Task: estimate the hybrid DFT (HSE06) result for H interstitial near the nitrided SiO$_2$/4H-SiC interface on the polar faces (1.2 Å into the amorphous SiO2 from interface 2, the C face, (000-1), of 4H-SiC against nitrided SiO2, bonded to 1 N at charge +1, bonded to 1 O at charge -1) (remark: one site in one model; the H stays a proton, with its electrons on the stack's own atoms).
Answer: net spin moment, q = -1 0.00 μ_B, shortest bond length of the H atom, to O, charge state -1 1.021 Å and IAO-based partial atomic charge on H at total charge -1 0.34 e

Q: What does hybrid DFT (HSE06) give for Si on Ga's site with added H near the interface of amorphous Al2O3 on amorphous InGa3Zn2O8 (2.0 Å into the amorphous InGa3Zn2O8 from interface 1) (remark: one site in one model; the passivant doesn't stay bonded at the defect; its depth differs with its charge)?
A: The net spin moment, q = +2 is 0.00 μ_B.

Q: What does hybrid DFT (HSE06) give for interstitial O near the a-SiO$_2$/a-InGaZnO$_4$ interface (InGaZnO$_4$ (amorphous), 6.2 Å in from interface 2, first coordination shell 1 In + 1 O + 1 Zn at defect charge +2 vs. 2 Ga + 1 In + 1 Zn at -2) (remark: one site in one model; its depth differs with its charge)?
A: The net spin moment, q = -2 is 0.00 μ_B, the shortest bond length of the O atom, to Ga, charge state -2 is 1.91 Å and the IAO-based partial atomic charge on O at total charge -2 is -0.88 e.

Task: estimate the DFT (r2SCAN) result for an extra In atom in amorphous SiOₓ with x = 1.5 (charge +1, mean over cells' lowest sites) (remark: the glass is a bond-switching model).
Answer: N↑ − N↓ 0 μ_B

Q: What does hybrid DFT (HSE06) give for Pd on Pt's site in free-standing monolayer 1T-PtSe2 (remark: such sites, shapes and spins missed their lab check)?
A: The overall spin moment when the charge is 0 is 0.0 μ_B, the d$_{min}$(Pd–Se) in charge state 0 is 2.50 Å, the net Bader charge of Pd in the 0 charge state is 0.27 e, the overall spin moment when the charge is -1 is 1 μ_B, the d$_{min}$(Pd–Se) in charge state -1 is 2.49 Å and the net Bader charge of Pd in the -1 charge state is 0.29 e.

Task: estimate the HSE06-D3(BJ) on r²SCAN+rVV10 geometries result for a free-standing h-BN monolayer with one N vacancy and one O atom on its surface (defect relaxes to a structure with nonequivalent sides, one referred to as upper, at the TS for threading through).
Answer: total m$_{spin}$ 1 μ_B and calculated band gap at Γ for a periodic sheet of 71 atoms 0.92 eV

Task: estimate the hybrid DFT (HSE06) result for an O vacancy near the interface of amorphous Al$_2$O$_3$ on bixbyite In$_2$O$_3$(001) (interface 1, depth 5.2 Å into a-Al$_2$O$_3$, 3 aluminum neighbors) (remark: one site in one model).
Answer: net spin moment, q = 0 0.00 μ_B and minimum aluminum–aluminum separation across the vacancy in the 0 charge state 2.73 Å

Q: What does hybrid DFT (HSE06) give for 1T-ZrS$_2$ (monolayer, free-standing), defect: Ti adatom (remark: such sites, shapes and spins missed their lab check)?
A: The overall spin moment when the charge is +2 is 2 μ_B, the d$_{min}$(Ti–S) in charge state +2 is 2.39 Å, the perpendicular height of the Ti atom above the sheet's outermost atomic plane for q = +2 is 1.17 Å, the net Bader charge of Ti in the +2 charge state is 1.47 e, the overall spin moment when the charge is +1 is 3 μ_B and the d$_{min}$(Ti–S) in charge state +1 is 2.36 Å.

Task: estimate the hybrid DFT (HSE06) result for a regular Si-Si bond with added O near the SiO$_2$/Si(001) interface (model 3) (Si side of interface 1, d = 1.6 Å) (remark: one site in one model).
Answer: net spin moment, q = +1 1 μ_B, shortest bond length of the O atom, to Si, charge state +1 1.595 Å, IAO-based partial atomic charge on O at total charge +1 -0.91 e and largest Hirshfeld-projected spin on any one atom, an Si atom, charge state +1 0.48 μ_B

Task: estimate the RPBE-D3(0) on r²SCAN+rVV10 geometries result for one O2 molecule on free-standing monolayer 1H-WSe2 with two Se vacancies, one in each face and as close as they can be (in its physisorption well) (remark: the molecule can also react with the sheet).
Answer: total m$_{spin}$ 2 μ_B

Task: estimate the hybrid DFT (HSE06) result for an O vacancy decorated with NH near the interface of amorphous Al$_2$O$_3$ on amorphous InGaZnO$_4$ (0.2 Å into the a-InGaZnO$_4$ from interface 1) (remark: one site in one model).
Answer: net spin moment, q = 0 0.00 μ_B

Q: What does hybrid DFT (HSE06) give for Sn substituting for W in free-standing monolayer 2H-WS$_2$ (remark: the spin is unsure; such sites, shapes and spins missed their lab check)?
A: The overall spin moment when the charge is +1 is 3 μ_B and the overall spin moment when the charge is 0 is 2 μ_B.